Calculated properties

1. Ni₄SnSiO₈ [#216], at a pressure of 2 GPa: HSE06 hybrid DFT lattice parameter a 8.279 Å, volumetric mass density 5.964 g/cc, mean NN distance 1.857 Å, shortest Ni–neighbor distance in the first coordination shell 2.001 Å, longest Ni–neighbour distance in the first coordination sphere 2.137 Å, volume change -1.005 %
2. InSc2AlSb4 [R3m], on the lattice of InGa2AlSb4: r2SCAN meta-GGA mean NN distance 2.683 Å, mean distance between the scandium site and the 4 closest atoms 2.735 Å
3. LaScTa₂O₈ [#5], (100) plane strained biaxially by -1%: r2SCAN meta-GGA frequency of the lowest Γ-point optical mode (negative values denote imaginary frequencies) 84.72 cm^-1, one-third of the trace of the high-frequency dielectric tensor 4.669, static refractive index n(0) averaged over directions 2.161
4. AuIn₂ [#140]: HSE06 hybrid DFT near-Fermi-level density of states (DOS, window half-width ≈ 0.2 eV) 0.297 states/eV per atom
5. SiS₂ [#182]: N12 calculated Eg^dir 1.993 eV
6. GaAl₂P₃ [#156], under uniaxial strain of -2.4% in the [0001] direction: r2SCAN meta-GGA volume 20 A^3/atom
7. ScMnNiPt [F-43m], on the lattice of ScMnRhPt: WC net magnetic moment μ 1.1 μB per atom
8. CuBOSe [#9], at a pressure of 6 GPa: HISS+SOC calculated Eg^dir 3.086 eV
9. MgZn7S5Se3 [P3m1]: DSH calculated Eg^dir 3.268 eV
10. TlGaF₆ [#148]: HSE06+BSE refractive index n at 589 nm with electron-hole interaction 1.707
11. Mg₂AsN₃ [#36]: HSE06 hybrid DFT calculated Eg^dir 4.209 eV
12. SnSi₂ [#74]: mBEEF volume 24 A^3/atom
13. MoSi2-type Au2Al [I4/mmm], -1% biaxial strain in the (001) plane: EAM (force field) (remark: without LO-TO splitting) highest phonon wavenumber at q = 0 (without LO–TO splitting) 220 cm^-1
14. BaScAgTe₂Se [#63]: r2SCAN+D3(BJ)-ATM volume 28 A^3/atom
15. InAl2P2Sb [P3m1], +3.6% biaxial strain in the (0001) plane, other dimensions held: HSE06 hybrid DFT calculated Eg^dir 0.241 eV
16. MgZn₄Se₄Te [#44], with the lattice vectors of CdZn₄Se₄Te: PBE0 calculated Eg 2.6 eV